[r2SCAN+rVV10 with PBEsol's Born charges and ε∞] rutile TiO2 with 1 Y for Ti and 1 F for O in 8 formula units, lowest arrangement found, stress-free, space group Cm, the ideal rutile cell's axes a ≤ b, single domain at 0 K and fixed strain (remark: this method missed its lab check; undoped rutile TiO2 comes out much too soft): lowest principal static permittivity = 32.1, middle principal static permittivity = 62.6, highest principal static permittivity = 101
[LDA] rutile (101) TiO2/ZrO2 SL, alternating 2 and 1 cation planes, relaxed to zero stress, space group P21/c, ideal rutile axes, single-domain response at constant strain and 0 K (remark: the same calculation in r2SCAN+rVV10 missed its lab check; the rutile cell can't hold a distortion that may lower it; undoped rutile TiO2 comes out much too soft): lowest principal static permittivity = 78.8, middle principal static permittivity = 129, highest principal static permittivity = 135
[PBEsol] rutile-phase TiO2 with 1 substitutional Si on the Ti sublattice per 8-formula-unit supercell, (001)-oriented film under 0% biaxial strain, space group C2/m, axes of the ideal rutile cell with a ≤ b, single domain, 0 K, constant strain (remark: the same calculation in r2SCAN+rVV10 missed its lab check; undoped rutile TiO2 comes out much too soft): lowest principal static permittivity = 76.0, middle principal static permittivity = 100, highest principal static permittivity = 151
[PBEsol] rutile polymorph of TiO2, (101) film strained 25% of the way to the lattice of RhO2, space group P21/c, the ideal rutile cell's axes, single domain at 0 K and fixed strain (remark: the same calculation in r2SCAN+rVV10 missed its lab check; a very soft mode makes the permittivity uncertain normal to the film; functionals disagree over twofold along one direction; its symmetry isn't settled; undoped rutile TiO2 comes out much too soft): lowest principal static permittivity = 336, middle principal static permittivity = 392, highest principal static permittivity = 1050
[PBEsol] perovskite CaTiO3, (110) film at -2% biaxial strain, space group Pnma, pseudocubic axes a ≤ b, single domain at 0 K and fixed strain (remark: the same calculation in r2SCAN+rVV10 missed its lab check; a very soft mode makes the permittivity uncertain normal to the film; functionals disagree over twofold along one direction; r2SCAN+rVV10 overestimates undoped CaTiO3's permittivity): lowest principal static permittivity = 89.8, middle principal static permittivity = 1640, highest principal static permittivity = 2270
[LDA] perovskite phase of BaTiO3, coherent (111) film at -2% biaxial strain, one R3m domain, pseudocubic axes a, b, c from shortest to longest, 0 K, strain held constant (remark: the same calculation in r2SCAN+rVV10 missed its lab check; functionals disagree over twofold along one direction; the cell is polar, so this may be a frozen ferroelectric's response): lowest principal static permittivity = 133, middle principal static permittivity = 161, highest principal static permittivity = 173
[LDA] rutile TiO2 with 1 Ti replaced by Al and 1 interstitial hydrogen in a supercell of 8 formula units, IrO2-clamped (110) epitaxial film, most stable arrangement identified, space group P1, ideal rutile axis convention with a ≤ b, fixed-strain monodomain values at 0 K (remark: the same calculation in r2SCAN+rVV10 missed its lab check; the cell is polar, so this may be a frozen ferroelectric's response; undoped rutile TiO2 comes out much too soft): lowest principal static permittivity = 43.1, middle principal static permittivity = 69.3, highest principal static permittivity = 83.4
[PBEsol] 16-formula-unit anatase TiO2 cell containing 2 Er_Ti and 1 oxygen vacancy (V_O), lowest-energy configuration found, relaxed to zero stress, space group P1, parent anatase axes with a ≤ b, single domain at 0 K and constant strain (remark: the same calculation in r2SCAN+rVV10 missed its lab check; the anatase cell is probably only metastable; functionals disagree on whether it's polar; the cell is polar, so this may be a frozen ferroelectric's response): lowest principal static permittivity = 24.9, middle principal static permittivity = 47.7, highest principal static permittivity = 56.3
[PBEsol] Ruddlesden-Popper Ca2HfO4, (001) film at -2% biaxial strain, space group Pbca, the ideal Ruddlesden-Popper cell's axes a ≤ b, single domain at 0 K and fixed strain (remark: not checked against measurements): lowest principal static permittivity = 15.6, middle principal static permittivity = 19.7, highest principal static permittivity = 21.4
[LDA] rutile TiO2, (101) film at +3% biaxial strain, space group P1, the ideal rutile cell's axes, single domain at 0 K and fixed strain (remark: the same calculation in r2SCAN+rVV10 missed its lab check; undoped rutile TiO2 comes out much too soft): lowest principal static permittivity = 119, middle principal static permittivity = 174, highest principal static permittivity = 570
[PBEsol] SrTiO3–LaScO3 perovskite superlattice with (111) orientation, 1 and 1 cation planes in turn, stress-free, space group Pc, pseudocubic axes a ≤ b ≤ c, single domain at 0 K and fixed strain (remark: the same calculation in r2SCAN+rVV10 missed its lab check; the cell is polar, so this may be a frozen ferroelectric's response; omits the quantum motion that keeps real SrTiO3 non-polar): lowest principal static permittivity = 41.3, middle principal static permittivity = 45.4, highest principal static permittivity = 45.6
[r2SCAN+rVV10 with PBEsol's Born charges and ε∞] perovskite (SrTiO3)_4 containing 1 substitutional Ba at Sr positions, (001) film at +3% biaxial strain, space group Pmm2, pseudocubic axes a ≤ b, single domain at 0 K and fixed strain (remark: this method missed its lab check; for one orientation of the dopants; the cell is polar, so this may be a frozen ferroelectric's response; its symmetry isn't settled; omits the quantum motion that keeps real SrTiO3 non-polar): lowest principal static permittivity = 26.7, middle principal static permittivity = 56.9, highest principal static permittivity = 65.6